Task: estimate the DD-r2SCANH with spin-orbit coupling result for GaN.
Answer: DD-r²SCANH E$_{g}$(min. direct) − E$_{g}$(fundamental) 0.00 eV

Task: estimate the DD-r2SCANH with spin-orbit coupling result for Sr4SnN4 in P21/c.
Answer: DD-r²SCANH E$_{g}$(min. direct) − E$_{g}$(fundamental) 0.00 eV

Task: estimate the DD-r2SCANH with spin-orbit coupling result for Ag$_{3}$SnP$_{7}$ in P2$_{1}$/m, monoclinic.
Answer: DD-r²SCANH E$_{g}$(min. direct) − E$_{g}$(fundamental) 0.12 eV

Task: estimate the DD-r2SCANH with spin-orbit coupling result for CuIn3P2S2 in P-4m2.
Answer: DD-r²SCANH E$_{g}$(min. direct) − E$_{g}$(fundamental) 0.00 eV

Q: What does DD-r2SCANH with spin-orbit coupling give for AlSb?
A: The DD-r²SCANH E$_{g}$(min. direct) − E$_{g}$(fundamental) is 0.65 eV.

Q: What does DD-r2SCANH with spin-orbit coupling give for Ag$_{4}$(SeO$_{4}$)Te in P2$_{1}$3, cubic?
A: The DD-r²SCANH E$_{g}$(min. direct) − E$_{g}$(fundamental) is 0.06 eV.

Task: estimate the DD-r2SCANH with spin-orbit coupling result for NaCd$_{2}$InTe$_{4}$ in I$\bar{4}$2m, tetragonal.
Answer: DD-r²SCANH E$_{g}$(min. direct) − E$_{g}$(fundamental) 0.00 eV

Q: What does DD-r2SCANH with spin-orbit coupling give for CdGaON in Pca21?
A: The DD-r²SCANH E$_{g}$(min. direct) − E$_{g}$(fundamental) is 0.00 eV.

Q: What does DD-r2SCANH with spin-orbit coupling give for Cu$_{2}$ZnSiSe$_{2}$S$_{2}$ in Pc, monoclinic?
A: The DD-r²SCANH E$_{g}$(min. direct) − E$_{g}$(fundamental) is 0.00 eV.

Q: What does DD-r2SCANH with spin-orbit coupling give for LN-type ZnTiO$_{3}$?
A: The DD-r²SCANH E$_{g}$(min. direct) − E$_{g}$(fundamental) is 0.08 eV.

Q: What does DD-r2SCANH with spin-orbit coupling give for (C$_{4}$H$_{4}$N$_{2}$)(C$_{2}$I$_{2}$) in P$\bar{1}$, triclinic?
A: The DD-r²SCANH E$_{g}$(min. direct) − E$_{g}$(fundamental) is 0.14 eV.

Task: estimate the DD-r2SCANH with spin-orbit coupling result for MgBe$_{2}$As$_{2}$ in P$\bar{3}$m1, trigonal.
Answer: DD-r²SCANH E$_{g}$(min. direct) − E$_{g}$(fundamental) 2.09 eV

Task: estimate the DD-r2SCANH with spin-orbit coupling result for MgCdSe$_{2}$ in Pna2$_{1}$, orthorhombic.
Answer: DD-r²SCANH E$_{g}$(min. direct) − E$_{g}$(fundamental) 0.00 eV

Q: What does DD-r2SCANH with spin-orbit coupling give for CdSe in P6$_{3}$mc, hexagonal?
A: The DD-r²SCANH E$_{g}$(min. direct) − E$_{g}$(fundamental) is 0.00 eV.

Task: estimate the DD-r2SCANH with spin-orbit coupling result for KCuS in Pnma, orthorhombic.
Answer: DD-r²SCANH E$_{g}$(min. direct) − E$_{g}$(fundamental) 0.04 eV

Q: What does DD-r2SCANH give for ErVO4 in I41/a (remark: 4f levels left out)?
A: The DD-r²SCANH E$_{g}$(min. direct) − E$_{g}$(fundamental) is 0.00 eV.